Formula  Functional  Result
cubic Cu(100)/cubic YN(100) stack  r2SCAN+rVV10  d_min (film–substrate) 2.06 Å; interface dipole barrier 1.93 eV
orthorhombic SrZrO₃(001)/tetragonal SnO₂(100) stack  r2SCAN+rVV10  d_min (film–substrate) 2.00 Å; interface dipole barrier -1.53 eV
cubic PdAs₂(100)/cubic CrN(100) stack  r2SCAN+rVV10  d_min (film–substrate) 2.51 Å; interface dipole barrier 1.14 eV
hexagonal SrPd₅(0001)/cubic AlP(110) stack  r2SCAN+rVV10  d_min (film–substrate) 2.26 Å; interface dipole barrier 0.0962 eV
cubic Ni(111)/orthorhombic InGaN₂(010) [wurtzite (10-10)] stack  r2SCAN+rVV10  d_min (film–substrate) 1.96 Å; interface dipole barrier 0.633 eV
orthorhombic V₆Si₅(010)/rhombohedral RhF₃(101̄4) stack  r2SCAN+rVV10  d_min (film–substrate) 1.76 Å; interface dipole barrier -4.56 eV
Pm-3m Ni3Ge(110) on P2/c YTaO4(001)  r2SCAN+rVV10  d_min (film–substrate) 1.88 Å; interface dipole barrier -0.258 eV
cubic VTc(111)/rhombohedral MoS₂(0001) stack  r2SCAN+rVV10  d_min (film–substrate) 2.29 Å; interface dipole barrier -0.800 eV
cubic Au(100)/tetragonal LaSF(001) stack  r2SCAN+rVV10  d_min (film–substrate) 2.49 Å; interface dipole barrier 0.478 eV
rhombohedral Ni₃Se₂(011̄2)/cubic BAs(110) stack  r2SCAN+rVV10  d_min (film–substrate) 2.05 Å; interface dipole barrier -0.128 eV
hexagonal MoC(101̄1)/rhombohedral CaGa₂As₂(101̄4) stack  r2SCAN+rVV10  d_min (film–substrate) 2.52 Å; interface dipole barrier 0.485 eV
hexagonal Cd(0001)/cubic CeO₂(111) stack  r2SCAN+rVV10  d_min (film–substrate) 2.32 Å; interface dipole barrier -0.523 eV
cubic HfIr₃(100)/cubic C(100) stack  r2SCAN+rVV10  d_min (film–substrate) 2.11 Å
cubic Li(100)/tetragonal Sr₄As₂O(001) stack  r2SCAN+rVV10  d_min (film–substrate) 2.86 Å; interface dipole barrier 1.21 eV
tetragonal AgGaTe₂(101)/cubic Si(100) stack, lattice match 2  r2SCAN+rVV10  d_min (film–substrate) 2.39 Å; interface dipole barrier -0.205 eV
cubic Ag(111)/monoclinic YTaO₄(010) stack  r2SCAN+rVV10  d_min (film–substrate) 2.48 Å; interface dipole barrier 0.509 eV
Ima2 Ca2Ga2O5(110) on Fd-3m Si(100)  r2SCAN+rVV10  d_min (film–substrate) 1.58 Å; interface dipole barrier -2.09 eV
tetragonal Mo₂B(101)/orthorhombic GdAlO₃(001) stack  r2SCAN+rVV10  d_min (film–substrate) 2.18 Å; interface dipole barrier 0.357 eV
I-4 Ni3P(110) on Fm-3m RbBr(100)  r2SCAN+rVV10  d_min (film–substrate) 2.55 Å; interface dipole barrier 1.73 eV
cubic TbMg(100)/cubic ZnSe(100) stack  r2SCAN+rVV10  d_min (film–substrate) 2.62 Å; interface dipole barrier -2.74 eV
Pm-3m LaSn3(110) on I4mm BaSrTi2O6(100) [perovskite (110)]  r2SCAN+rVV10  d_min (film–substrate) 2.22 Å; interface dipole barrier -0.514 eV
tetragonal ZrAl₃(001)/orthorhombic InVO₄(011) stack  r2SCAN+rVV10  d_min (film–substrate) 1.85 Å; interface dipole barrier -1.00 eV
cubic Pt(110)/rhombohedral RbIO₃(112̄0) stack  r2SCAN+rVV10  d_min (film–substrate) 2.04 Å; interface dipole barrier 1.18 eV
hexagonal CoSn(101̄0)/orthorhombic Bi₂MoO₆(110) stack  r2SCAN+rVV10  d_min (film–substrate) 1.86 Å; interface dipole barrier -0.0399 eV